Calculated properties

Formula & Symmetry & System & Functional & Remark & Surface energy γ [J/m^2] \\
\hline
La2AgCu & P4/mmm & (110) surface, 7.9 Å film & WC & doubtful: it includes the strain energy of another functional's geometry & 0.9 \\